First-principles data

DFT (PBEsol) gives Pb2HfSnO6 [P4/mmm] a ΔEf of -1.99 eV per atom.

rev-vdW-DF2 predicts that NiBrI [No. 160] ((0001)-plane biaxial strain: +1.5%) has a total magnetic moment per atom of 0.00 μB per atom.

DFT (PBE) gives ordered Zr0.5Ti0.5S2 [No. 115] a ΔEf of -1.12 eV per atom.

PET-OMat-S (machine-learned potential) gives SrPdZnGe2 [No. 119] (uniaxial [100] strain of +1.5%) a strain energy per atom of 1.029 meV per atom and a uniaxial stress σ (positive in tension) of 1.138 GPa.

DFT (PBE) gives orthorhombic platinum silicide a mean density of states in a window of roughly ±0.2 eV centred on EF of 0.234 states/eV per atom, a modulus of rigidity (Hill average) of 68.68 GPa and a Young's modulus (Voigt–Reuss–Hill average) of 181.9 GPa.

DFT (PBEsol) predicts that AlCu3 [No. 25] (keeping the NiCu3 lattice) (remark: doubtful) has a Fermi-surface average of vF of 8.113 10⁵ m/s.

DFT (PBEsol) gives AuFeTe2 [No. 8] (+4.5% [100] uniaxial strain, lateral dimensions fixed) a total magnetic moment per atom of 0.00 μB per atom.

DFT (r2SCAN) predicts that Sc3BSn [Pm-3m] has a lowest ω_opt(Γ) (< 0 if imaginary) of 125.3 cm-1.